First-principles data

DFT-LDA gives a (100)-oriented SnPb4Te5 surface (Immm) (4.5 Å film) a CBM depth below vacuum of 3.75 eV.
DFT (PBEsol) gives PtAgBi2 (P-3m1) a N(E) within ~0.2 eV of E_F of 0.356 states/eV per atom, a ⟨v_F⟩ of 7.703 10⁵ m/s, a VRH shear modulus G of 24.32 GPa, a Young's modulus E in the Hill approximation of 66.77 GPa, a c11 of 118.0 GPa and a c12 of 81.92 GPa.
OFR2 predicts that Heusler SnPd2Tm has a total magnetic moment per atom of 0.38 Bohr magnetons per atom.
r2SCAN+rVV10 predicts that the (001) surface of Zr2TaGe6 (C222) (20.8 Å film) has a surface energy γ of 1.80 J m-2.
PET-MAD-S 1.6 (machine-learned potential) predicts that V4AlGa (Cmmm) has a V2Ga–V2Al mixing energy (I4/mmm endmembers as reference) of 3.133 meV/atom.
DFT (PBEsol) predicts that RhTi3 (Cmcm) has a N(E) within ~0.4 eV of E_F of 1.034 states/eV per atom.
HSE12 predicts that substitutional aluminum on the iron site (AlFe) in kagome iron germanide (1 in 18) has a N(E) within ~0.4 eV of E_F of 0.267 states/eV per atom, a spin polarisation in the vicinity of the Fermi level of 0.90 %, a total spin moment per cell of 42.25 μ_B and a largest local spin magnetic moment μ_spin of 2.832 μ_B.
PBEsol+DMFT gives a 2D sheet of CoC4N2H4Cl2 (Cmmm) (1 layer) a maximum long-time d-shell magnetic moment in the paramagnetic phase of 2.844 μ_B and a largest instantaneous d-electron local moment of 2.879 μ_B.
DFT (PBEsol) gives a neutral Mn-on-V antisite in K2BaMnV2O8 (P-3m1) (28-atom cell) a total spin moment per cell of 12 μ_B and a largest local spin magnetic moment μ_spin of 4.127 μ_B.
HISS+SOC gives the (11-20) surface of CaGeSeO6 (P312) (4.9 Å film) a CBM depth below vacuum of 2.78 eV.
DFT (PBEsol) gives Ta6Co7 (R-3m) a c33 of 468.4 GPa, a c44 of 95.04 GPa, a polycrystalline Poisson's ratio ν (Hill average) of 0.298, a longitudinal wave velocity of the polycrystalline aggregate of 5.361 km s⁻¹, a S-wave velocity of the polycrystalline material of 2.877 km s⁻¹ and a Debye temperature from elastic wave velocities of 404.4 K.
DFT-LDA gives substitutional antimony on the magnesium site (SbMg) (site 3 of 3) in ordered Mg0.375Zn0.625O (R3m) (1 in 9) a theoretical maximum gap around the Fermi energy of 1.121 eV and a theoretical energy gap between occupied and unoccupied states of 0.000 eV.
BEEF-vdW predicts that a (11-20)-oriented BiRhBaO6 surface (P312) (5.4 Å film) (remark: doubtful: it includes the strain energy of another functional's geometry) has a surface energy γ of 0.57 J m-2.
r2SCAN meta-GGA gives AuNaBr2 (R-3m) an average electron effective mass of 0.44 m0.
OFR2 gives AlGa2As2P (F222) a N(E) within ~0.4 eV of E_F of 0.331 states/eV per atom.
HSE12s gives a (100)-oriented Ti2BN surface (Cmcm) (6.2 Å film) a N(E) within ~0.2 eV of E_F of 0.393 states/eV per atom.
r2SCAN meta-GGA gives Pd3Pt (P-6m2) a N(E) within ~0.4 eV of E_F of 1.667 states/eV per atom.
DFT-LDA predicts that a (11-20)-oriented ordered In0.25Al0.75Sb surface (R3m) (8.8 Å film) has a theoretical energy gap of 0.83 eV.
r2SCAN+D3(BJ) gives ordered HfS1.2Te0.8 (P3m1) an a-axis lattice constant of 3.749 Å and a lattice parameter c of 31.37 Å.
r2SCAN+rVV10 gives Ni4PtCo2Fe (Pmmm) a N(E) within ~0.4 eV of E_F of 0.730 states/eV per atom, a spin polarisation in the vicinity of the Fermi level of -62.92 % and a largest local spin magnetic moment μ_spin of 3.037 μ_B.
DFT-LDA gives a (11-20)-oriented ordered ScSe0.5S0.5 surface (P63/mmc) (5.5 Å film) a theoretical energy gap of 0.00 eV.
DFT (PBEsol) gives Ga substituting for Hf (4-fold site) in Hf3Si2 (P4/mbm) (1 in 18) a N(E) within ~0.4 eV of E_F of 0.571 states/eV per atom.
HSEsol gives a sheet of In2Sb4Se4Te5 (Cm) (1 layer) an IP of 5.50 eV.
mBEEF gives substitutional nitrogen on the oxygen site (NO) (next to 2 Te) in calcium tellurate (Pbcn) (1 in 32) a total spin moment per cell of 1 μ_B and a largest local spin magnetic moment μ_spin of 0.617 μ_B.